Computed values

Task: estimate the DFT-LDA result for hexagonal Hf<sub>6</sub>CrSn<sub>2</sub> (P-62m).
Answer: spectral reflectance at 589 nm 49.58 %, refractive index n (λ = 589 nm) 3.223, extinction coefficient κ (λ = 589 nm) 2.781, refractive index n (λ = 193 nm) 1.729 and extinction coefficient κ (λ = 193 nm) 2.040

Q: What does DFT-LDA give for tetragonal YPd<sub>5</sub>Se (P4/mmm)?
A: The spectral reflectance at 589 nm is 52.63 %, the refractive index n (λ = 589 nm) is 3.050, the extinction coefficient κ (λ = 589 nm) is 3.058, the refractive index n (λ = 193 nm) is 1.408 and the extinction coefficient κ (λ = 193 nm) is 1.841.

Q: What does GGA-PBEsol give for tetragonal Lu<sub>2</sub>Ni<sub>4</sub>InSi<sub>3</sub> (P-4m2)?
A: The spectral reflectance at 589 nm is 48.92 %, the refractive index n (λ = 589 nm) is 2.599, the refractive index n (λ = 193 nm) is 1.546 and the extinction coefficient κ (λ = 193 nm) is 2.229.

Q: What does GGA-PBEsol give for cubic AuGeSb (F-43m) (+1% axial strain in the [110] direction)?
A: The spectral reflectance at 589 nm is 66.14 %, the refractive index n (λ = 589 nm) is 3.050, the extinction coefficient κ (λ = 589 nm) is 4.431, the refractive index n (λ = 193 nm) is 0.795 and the extinction coefficient κ (λ = 193 nm) is 2.259.

Q: What does r²SCAN give for Os2PO5 (I41/amd) (remark: doubtful)?
A: The spectral reflectance at 589 nm is 20.46 % and the refractive index n (λ = 589 nm) is 2.507.

Task: estimate the GGA-PBEsol result for PdSb (Cmcm).
Answer: spectral reflectance at 589 nm 72.14 %, refractive index n (λ = 589 nm) 1.664, extinction coefficient κ (λ = 589 nm) 4.098, refractive index n (λ = 193 nm) 1.263 and extinction coefficient κ (λ = 193 nm) 2.085

Q: What does GGA-PBEsol give for monoclinic Mg<sub>2</sub>ScMoO<sub>6</sub> (C2/m)?
A: The spectral reflectance at 589 nm is 17.99 %, the refractive index n (λ = 589 nm) is 2.473, the extinction coefficient κ (λ = 589 nm) is 0.013, the refractive index n (λ = 193 nm) is 2.086 and the extinction coefficient κ (λ = 193 nm) is 0.939.

Task: estimate the WC result for hexagonal Nb<sub>4</sub>PbGaC<sub>2</sub> (P-6m2).
Answer: spectral reflectance at 589 nm 51.12 %, refractive index n (λ = 589 nm) 3.598, extinction coefficient κ (λ = 589 nm) 2.882, refractive index n (λ = 193 nm) 1.781 and extinction coefficient κ (λ = 193 nm) 2.576

Task: estimate the GGA-PBEsol result for PbSnMgTe3 (C2).
Answer: spectral reflectance at 589 nm 62.41 %, refractive index n (λ = 589 nm) 5.252, extinction coefficient κ (λ = 589 nm) 4.099, refractive index n (λ = 193 nm) 1.132 and extinction coefficient κ (λ = 193 nm) 2.112

Q: What does GGA-PBEsol give for monoclinic Sr<sub>4</sub>GeSeI<sub>2</sub> (P2/m)?
A: The spectral reflectance at 589 nm is 28.37 %, the refractive index n (λ = 589 nm) is 2.742, the extinction coefficient κ (λ = 589 nm) is 1.145, the refractive index n (λ = 193 nm) is 1.865 and the extinction coefficient κ (λ = 193 nm) is 1.560.

Task: estimate the r²SCAN result for monoclinic In<sub>3</sub>GaP<sub>3</sub>Bi (Cm).
Answer: spectral reflectance at 589 nm 37.71 %, refractive index n (λ = 589 nm) 3.884, extinction coefficient κ (λ = 589 nm) 1.044, refractive index n (λ = 193 nm) 1.130 and extinction coefficient κ (λ = 193 nm) 2.377

Task: estimate the GGA-PBEsol result for tetragonal V<sub>5</sub>RhGa<sub>2</sub> (P-4m2).
Answer: spectral reflectance at 589 nm 61.68 %, refractive index n (λ = 589 nm) 3.428 and refractive index n (λ = 193 nm) 1.291

Task: estimate the r²SCAN result for D022 NbAl3 (I4/mmm).
Answer: spectral reflectance at 589 nm 53.47 %, refractive index n (λ = 589 nm) 4.766, extinction coefficient κ (λ = 589 nm) 2.779, refractive index n (λ = 193 nm) 1.547 and extinction coefficient κ (λ = 193 nm) 3.366

Task: estimate the GGA-PBEsol result for Nb5Ta4Co (P4/mmm).
Answer: spectral reflectance at 589 nm 62.70 %, refractive index n (λ = 589 nm) 2.545, extinction coefficient κ (λ = 589 nm) 3.837, refractive index n (λ = 193 nm) 0.999 and extinction coefficient κ (λ = 193 nm) 2.997

Q: What does r²SCAN give for hexagonal Pt<sub>2</sub>Si<sub>3</sub> (P6<sub>3</sub>/mmc) (uniaxial [11-20] strain of +1%, laterally clamped)?
A: The spectral reflectance at 589 nm is 44.83 %, the refractive index n (λ = 589 nm) is 2.751, the extinction coefficient κ (λ = 589 nm) is 2.424, the refractive index n (λ = 193 nm) is 2.000 and the extinction coefficient κ (λ = 193 nm) is 1.888.

Task: estimate the r²SCAN result for ScHfGa4 (F-43m) (on the lattice of ScHfAl4).
Answer: spectral reflectance at 589 nm 62.09 %, refractive index n (λ = 589 nm) 4.607, extinction coefficient κ (λ = 589 nm) 4.143, refractive index n (λ = 193 nm) 0.951 and extinction coefficient κ (λ = 193 nm) 2.658

Task: estimate the GGA-PBEsol result for La4NiPt3Sn2 (Cm).
Answer: spectral reflectance at 589 nm 51.57 %, refractive index n (λ = 589 nm) 2.995, extinction coefficient κ (λ = 589 nm) 2.962, refractive index n (λ = 193 nm) 1.156 and extinction coefficient κ (λ = 193 nm) 2.132

Q: What does r²SCAN give for tetragonal Ti<sub>6</sub>TlInN<sub>2</sub> (P4/mmm)?
A: The spectral reflectance at 589 nm is 52.18 %, the refractive index n (λ = 589 nm) is 4.298, the refractive index n (λ = 193 nm) is 1.367 and the extinction coefficient κ (λ = 193 nm) is 2.342.

Task: estimate the GGA-PBEsol result for hexagonal Pd<sub>7</sub>AuIn<sub>4</sub> (P-6m2).
Answer: spectral reflectance at 589 nm 57.38 %, refractive index n (λ = 589 nm) 1.672, extinction coefficient κ (λ = 589 nm) 2.924, refractive index n (λ = 193 nm) 1.589 and extinction coefficient κ (λ = 193 nm) 1.679

Task: estimate the LAK result for tetragonal InMn<sub>2</sub>Rh<sub>3</sub> (P4/mmm).
Answer: spectral reflectance at 589 nm 51.71 %, extinction coefficient κ (λ = 589 nm) 2.967, refractive index n (λ = 193 nm) 1.170 and extinction coefficient κ (λ = 193 nm) 1.929

Q: What does GGA-PBEsol give for hexagonal VScO<sub>3</sub> (P6<sub>3</sub>/mmc)?
A: The spectral reflectance at 589 nm is 15.23 %, the refractive index n (λ = 589 nm) is 2.228, the extinction coefficient κ (λ = 589 nm) is 0.307, the refractive index n (λ = 193 nm) is 2.169 and the extinction coefficient κ (λ = 193 nm) is 1.586.

Q: What does MS-PBEl give for tetragonal Zr<sub>2</sub>GePTe<sub>2</sub> (P-4m2) (constrained to the Zr<sub>2</sub>GeAsTe<sub>2</sub> lattice)?
A: The spectral reflectance at 589 nm is 50.39 %, the refractive index n (λ = 589 nm) is 4.059, the extinction coefficient κ (λ = 589 nm) is 2.671, the refractive index n (λ = 193 nm) is 1.290 and the extinction coefficient κ (λ = 193 nm) is 2.587.

Q: What does GGA-PBEsol give for triclinic Rb<sub>2</sub>GeBr<sub>3</sub>Cl<sub>2</sub>I (P1)?
A: The spectral reflectance at 589 nm is 12.87 %, the refractive index n (λ = 589 nm) is 1.964, the refractive index n (λ = 193 nm) is 2.276 and the extinction coefficient κ (λ = 193 nm) is 0.958.

Q: What does r²SCAN+rVV10 give for Mo2FeB2 (P4/mbm) (+2.4% biaxial strain in the (110) plane)?
A: The spectral reflectance at 589 nm is 56.03 %, the refractive index n (λ = 589 nm) is 3.334, the extinction coefficient κ (λ = 589 nm) is 3.398, the refractive index n (λ = 193 nm) is 1.877 and the extinction coefficient κ (λ = 193 nm) is 2.562.

Q: What does GGA-PBEsol give for tetragonal silver indium selenide (uniaxial [001] strain of +2.4%, laterally clamped)?
A: The spectral reflectance at 589 nm is 31.47 %, the refractive index n (λ = 589 nm) is 2.922, the extinction coefficient κ (λ = 589 nm) is 1.293, the refractive index n (λ = 193 nm) is 1.664 and the extinction coefficient κ (λ = 193 nm) is 1.863.
In the lab, unstrained AgInSe2 (chalcopyrite, I-42d) shows a refractive index of 2.62 (at 10600 nm).

Q: What does vdW-DF2 give for tetragonal Sr<sub>2</sub>Ni<sub>2</sub>GeSi (P4mm)?
A: The spectral reflectance at 589 nm is 49.61 %, the refractive index n (λ = 589 nm) is 1.541, the extinction coefficient κ (λ = 589 nm) is 2.404, the refractive index n (λ = 193 nm) is 1.403 and the extinction coefficient κ (λ = 193 nm) is 1.543.

Task: estimate the GGA-PBEsol result for tetragonal Co<sub>2</sub>NiAl<sub>3</sub> (P4/mmm).
Answer: spectral reflectance at 589 nm 46.58 %, refractive index n (λ = 589 nm) 2.274, extinction coefficient κ (λ = 589 nm) 2.512, refractive index n (λ = 193 nm) 2.124 and extinction coefficient κ (λ = 193 nm) 2.451

Q: What does GGA-PBEsol give for monoclinic Ga<sub>4</sub>N<sub>3</sub>P (Cm)?
A: The spectral reflectance at 589 nm is 24.23 %, the refractive index n (λ = 589 nm) is 2.920, the extinction coefficient κ (λ = 589 nm) is 0.223, the refractive index n (λ = 193 nm) is 2.528 and the extinction coefficient κ (λ = 193 nm) is 2.109.

Task: estimate the evGW0@r²SCAN result for orthorhombic Cs<sub>3</sub>H<sub>2</sub>F (Cmcm).
Answer: spectral reflectance at 589 nm 4.982 %, refractive index n (λ = 589 nm) 1.575, extinction coefficient κ (λ = 589 nm) 0.000, refractive index n (λ = 193 nm) 1.851 and extinction coefficient κ (λ = 193 nm) 0.262

Task: estimate the EV93 result for trigonal Ga<sub>4</sub>NP<sub>3</sub> (P3m1) (-1% axial strain in the [1-100] direction).
Answer: spectral reflectance at 589 nm 27.79 %, refractive index n (λ = 589 nm) 3.217, extinction coefficient κ (λ = 589 nm) 0.193, refractive index n (λ = 193 nm) 1.815 and extinction coefficient κ (λ = 193 nm) 2.757

Q: What does r²SCAN give for In3B3PSb5 (Pmm2)?
A: The spectral reflectance at 589 nm is 69.37 %, the refractive index n (λ = 589 nm) is 3.505, the extinction coefficient κ (λ = 589 nm) is 5.047 and the extinction coefficient κ (λ = 193 nm) is 2.368.

Task: estimate the AM05 result for CrB-type niobium monoboride (Cmcm).
Answer: spectral reflectance at 589 nm 52.74 %, refractive index n (λ = 589 nm) 3.203, extinction coefficient κ (λ = 589 nm) 3.073, refractive index n (λ = 193 nm) 2.000 and extinction coefficient κ (λ = 193 nm) 2.451